Computed values

| crystal | symmetry | theory | result | measured |
|---|---|---|---|---|
| CsCoMn2O6 | #193 | r²SCAN+U | crystal density 4.43 g/cm3; signed distance to the hull of all other phases (positive above) -71 meV/atom | - |
| Lu2Be2CoGaO8 | #14 | r2SCAN meta-GGA | crystal density 7.18 g/cm3; signed distance to the hull of all other phases (positive above) 33 meV/atom; cohesive energy per atom 6.15 eV/atom | - |
| half-Heusler ScPtSb | - | r²SCAN+rVV10 | crystal density 9.47 g/cm3; signed distance to the hull of all other phases (positive above) -250 meV/atom; cohesive energy per atom 5.67 eV/atom | - |
| NH4In8(PH4)I10 | #1 | r²SCAN+rVV10 | crystal density 4.73 g/cm3; signed distance to the hull of all other phases (positive above) 46 meV/atom; cohesive energy per atom 2.64 eV/atom | - |
| Ca6MgPd2 | #71 | r2SCAN meta-GGA | crystal density 2.88 g/cm3; signed distance to the hull of all other phases (positive above) 19 meV/atom; cohesive energy per atom 2.88 eV/atom; DOS at the Fermi level 0.67 per eV per atom | - |
| (C2H6)(CH4)(HCl)2(PCl2F) | #1 | r²SCAN+rVV10 | crystal density 1.41 g/cm3; signed distance to the hull of all other phases (positive above) 33 meV/atom; cohesive energy per atom 3.42 eV/atom | - |
| SrThAsP | I41md | r²SCAN+rVV10 | crystal density 6.29 g/cm3; signed distance to the hull of all other phases (positive above) 37 meV/atom; cohesive energy per atom 5.29 eV/atom | - |
| Ti2InC | #166 | r2SCAN meta-GGA | crystal density 6.15 g/cm3; cohesive energy per atom 5.61 eV/atom; DOS at the Fermi level 0.323 per eV per atom | Ti2InC (P63/mmc): density = 6.2 g/cm³ (theoretical density from lattice parameters) |
| BaSn3 | P63/mmc | r2SCAN meta-GGA | crystal density 6.34 g/cm3; signed distance to the hull of all other phases (positive above) 28 meV/atom; cohesive energy per atom 3.45 eV/atom; DOS at the Fermi level 0.40 per eV per atom | - |
| Ac3O4 | #220 | r²SCAN+rVV10 | crystal density 10.40 g/cm3; signed distance to the hull of all other phases (positive above) 251 meV/atom; cohesive energy per atom 6.48 eV/atom; DOS at the Fermi level 0.63 per eV per atom | - |
| Mg2Si2C2O3 | #164 | r2SCAN meta-GGA | crystal density 3.35 g/cm3; signed distance to the hull of all other phases (positive above) 82 meV/atom; cohesive energy per atom 5.93 eV/atom | - |
| Sc4MgB4N3 | #164 | r2SCAN meta-GGA | crystal density 3.78 g/cm3; signed distance to the hull of all other phases (positive above) 47 meV/atom; cohesive energy per atom 6.06 eV/atom; DOS at the Fermi level 0.14 per eV per atom | - |
| La4Ga6O15 | #8 | r2SCAN meta-GGA | crystal density 5.98 g/cm3; signed distance to the hull of all other phases (positive above) 17 meV/atom; cohesive energy per atom 5.79 eV/atom | - |
| Co2NiSi6 | P-3m1 | r2SCAN meta-GGA | crystal density 5.05 g/cm3; signed distance to the hull of all other phases (positive above) -4 meV/atom; cohesive energy per atom 5.10 eV/atom; DOS at the Fermi level 0.22 per eV per atom | - |
| NaLiMgSiS4 | #7 | r²SCAN+rVV10 | crystal density 2.04 g/cm3; signed distance to the hull of all other phases (positive above) 11 meV/atom; cohesive energy per atom 4.03 eV/atom | - |
| V4Be2C5 | P-3m1 | r2SCAN meta-GGA | crystal density 5.12 g/cm3; signed distance to the hull of all other phases (positive above) 68 meV/atom; cohesive energy per atom 6.30 eV/atom; DOS at the Fermi level 0.26 per eV per atom | - |